First-principles data

Within HSE06, Pd₅In in R32, no. 155 is found to have a density of states N(E) averaged over approximately E_F ± 0.2 eV of 0.407 states/eV per atom. MnFe₂Sn in Fm3̄m, no. 225 was studied in PBEsol+SOC (remark: not the ground state), where its density of states N(E) averaged over approximately E_F ± 0.2 eV equals 1.159 states/eV per atom, its largest local magnetic moment (spin contribution) equals 2.747 μ_B and its magnitude of the largest atomic orbital magnetic moment equals 0.027 μ_B.